Simulation summary

compound	space group	functional	remark	highest Γ-point phonon frequency [cm⁻¹]
Hf2Cd	No. 139	DFT (PBEsol)	without LO-TO splitting	143